First-principles data

## monoclinic La<sub>4</sub>Co<sub>2</sub>Ni<sub>5</sub> (P2/m)
r2SCAN results
avg. Bader vol. (La): 21.8 Å3
avg. Bader vol. (Co): 17.3 Å3
avg. Bader vol. (Ni): 17.8 Å3

## tetragonal ordered Sr<sub>0.75</sub>Ca<sub>0.25</sub>F<sub>2</sub> (I4/mmm)
r2SCAN results
calcium electric field gradient (V<sub>zz</sub>): 0.00 ×10²¹ V/m²
fluorine electric field gradient (V<sub>zz</sub>): 0.86 ×10²¹ V/m²
asymmetry parameter of the electric field gradient at F: 0.20